## Ir/CdZnTe2(110) Schottky contact
r2SCAN with HSE06 band edges results
remark: this method failed a lab check: a barrier's change between two contacts on one III–V crystal; this method failed a lab check: a barrier's change between two nitrides or other such compounds on Si or Ge
electron barrier: 0.634 eV
hole barrier: 0.843 eV

## CoSi2(110) contact on SiGe(110)
r2SCAN+rVV10 with HSE06 band edges results
remark: this method failed a lab check: a barrier's change between two metals on one substrate
electron barrier: 0.691 eV
hole barrier: 0.317 eV

## SrRuO3(101) contact on Ba2NF(10-14)
r2SCAN+rVV10 with HSE06 band edges results
remark: this method failed a lab check: a barrier's change between two metals on one substrate
electron barrier: 0.952 eV
hole barrier: 0.887 eV

## Lu/ZnSe(110) Schottky contact
r2SCAN with HSE06 band edges results
remark: this method failed a lab check: a barrier's change between two contacts on one III–V crystal; this method failed a lab check: a barrier's change between two nitrides or other such compounds on Si or Ge
electron barrier: 0.220 eV
hole barrier: 2.07 eV

## LaPd3(111) contact on AlN(10-10)
r2SCAN+rVV10 with HSE06 band edges results
remark: this method failed a lab check: a barrier's change between two metals on one substrate
electron barrier: 3.31 eV
hole barrier: 2.33 eV

## Al(100) contact on NiSi3P4(100)
r2SCAN+rVV10 with HSE06 band edges results
remark: this method failed a lab check: a barrier's change between two metals on one substrate
electron barrier: 0.521 eV
hole barrier: 0.391 eV

## monolayer WS2 on VS2
r2SCAN+rVV10 with HSE06 band edges results
remark: this method failed a lab check: a barrier's change between two contacts, against spectra
electron barrier: 1.61 eV
hole barrier: 0.459 eV

## PdAs2(100) contact on CrN(100)
r2SCAN+rVV10 with HSE06 band edges results
remark: this method failed a lab check: a barrier's change between two metals on one substrate
electron barrier: 0.764 eV
hole barrier: 0.855 eV

## HfN(100) contact on SiSe2(110)
r2SCAN+rVV10 with HSE06 band edges results
remark: this method failed a lab check: a barrier's change between two metals on one substrate
electron barrier: 0.194 eV
hole barrier: 2.46 eV

## ThTe(100) contact on Y3Al5O12(100), lattice match 2
r2SCAN+rVV10 with HSE06 band edges results
remark: this method failed a lab check: a barrier's change between two metals on one substrate
electron barrier: 0.983 eV
hole barrier: 5.26 eV

## ScPt(110) contact on AlN(10-10)
r2SCAN+rVV10 with HSE06 band edges results
remark: this method failed a lab check: a barrier's change between two metals on one substrate
electron barrier: 2.83 eV
hole barrier: 2.81 eV

## Al(100) contact on BaSnO3(100)
r2SCAN+rVV10 with HSE06 band edges results
remark: this method failed a lab check: a barrier's change between two metals on one substrate
electron barrier: -1.46 eV
hole barrier: 4.04 eV

## Mg(10-11) contact on BaTe2(101)
r2SCAN+rVV10 with HSE06 band edges results
remark: this method failed a lab check: a barrier's change between two metals on one substrate
electron barrier: 0.807 eV
hole barrier: 0.273 eV

## ErAs/AlGaAs2(001) Schottky contact
r2SCAN with HSE06 band edges results
remark: this method failed a lab check: a barrier's change between two contacts on one III–V crystal; this method failed a lab check: a barrier's change between two nitrides or other such compounds on Si or Ge; 4f levels left out
electron barrier: 1.34 eV
hole barrier: 0.399 eV

## YMg(100) contact on Cu2CdGeTe4(001)
r2SCAN+rVV10 with HSE06 band edges results
remark: this method failed a lab check: a barrier's change between two metals on one substrate
electron barrier: 0.487 eV
hole barrier: 0.0384 eV

## Fm-3m Al(100) on I4/mmm Ba2SnO4(001)
r2SCAN+rVV10 with HSE06 band edges results
remark: this method failed a lab check: a barrier's change between two metals on one substrate
electron barrier: 0.969 eV
hole barrier: 3.45 eV

## Cu(100) contact on Ba2ZnN2(001)
r2SCAN+rVV10 with HSE06 band edges results
remark: this method failed a lab check: a barrier's change between two metals on one substrate
electron barrier: 0.721 eV
hole barrier: 0.463 eV

## CuAu(101) deposited on LaAlO3(11−20)
r2SCAN+rVV10 with HSE06 band edges results
electron barrier: 1.84 eV

## Cu2SnTe3(010) contact on RbCaF3(110), lattice match 4
r2SCAN+rVV10 with HSE06 band edges results
remark: this method failed a lab check: a barrier's change between two metals on one substrate
electron barrier: 3.40 eV
hole barrier: 5.32 eV

## V(110) deposited on YF3(010)
r2SCAN+rVV10 with HSE06 band edges results
electron barrier: 3.29 eV

## Pt(111) deposited on corundum-type Ga2O3(0001)
r2SCAN+rVV10 with HSE06 band edges results
electron barrier: 2.70 eV
measured: Pt on Ga2O3 (β): Schottky barrier for electrons = 1.15 eV (1e+16 carriers per cm³, n-type, ideality factor 1.0, I-V and C-V)

## monolayer MoSSe (Se side down) on Ti(0001)
r2SCAN+rVV10 with HSE06 band edges results
remark: this method failed a lab check: a barrier's change between two contacts, against spectra
electron barrier: 0.890 eV
hole barrier: 1.06 eV

## Cu(111)/ML PdSe2
r2SCAN+rVV10 with HSE06 band edges results
remark: the sheet didn't stay whole; this method failed a lab check: a barrier's change between two contacts, against spectra
electron barrier: 0.907 eV
hole barrier: 1.34 eV

## Pt(100) contact on BiOBr(001), lattice match 2
r2SCAN+rVV10 with HSE06 band edges results
remark: this method failed a lab check: a barrier's change between two metals on one substrate
electron barrier: -0.228 eV
hole barrier: 3.02 eV